LaAg<sub>2</sub>Al<sub>2</sub> in I4/mmm
functional: r2SCAN-L
D(E) averaged from about 0.4 eV below to about 0.4 eV above E<sub>F</sub>: 0.620 states/eV per atom